* amorphous phase of InGaZnO₄ (3 K/ps quench), O atom (bonded to 3 In and 1 Zn; 3.40 Å from the defect) at an O vacancy holding two H (charge 0; as two H on metals; the missing O was bonded to 2 In and 1 Zn; nearest metals In at 2.0 Å, In at 2.1 Å, Zn at 2.2 Å, Ga at 2.9 Å and Zn at 3.3 Å): HSE06 on r2SCAN geometries (remark: such values missed their lab check; a learned potential made the glass) ¹⁷O quadrupole coupling C_Q (eQV_zz/h) -2.64 MHz
* CH₃CC adsorbate on Mo₃Si(110), Si-terminated: rev-vdW-DF2 smallest bond length between C of the adsorbate and Si of the surface 1.92 angstrom, smallest bond length between C of the adsorbate and Mo of the surface 2.09 angstrom, largest C-C bond length inside the adsorbate 1.50 angstrom, length of the C–H bond in the adsorbed state 1.10 angstrom
* aqueous [SbOF2(OH)3]²⁻, octahedral, singlet: ωB97M-V/SMD//B3LYP-D4 with no outer waters ε_HOMO -9.537 eV, LUMO energy (may be a diffuse state) 0.528 eV, implicit solvation energy -923.4 kJ/mol, dipole moment about the center of mass 4.81 D
* α-quartz silica, Al_{Si}-C_{Si} associate, charge +1, spin 1, about C1 symmetry, nucleus: O with 1 Si at 1.68 Å and 1 Al at 1.81 Å, 4.07 Å from the atom with the most spin: DD-PBE0 on HSE06 geometries isotropic hyperfine interaction with the oxygen-17 nucleus -31.1 MHz, A_dip(¹⁷O) (A∥ = A_iso + 2A_dip) -65.4 MHz, ¹⁷O quadrupole coupling constant -14.5 MHz, Voronoi atomic spin population ρ 0.865 electrons